Simulation summary

We ran GGA-PBEsol on the Vac_Y⁰ defect in monoclinic NaYCoWO₆ (P2₁, no. 4) (40-atom supercell, referenced to the pure elements) (remark: doubtful) and found that its energy of formation is 8.0 eV.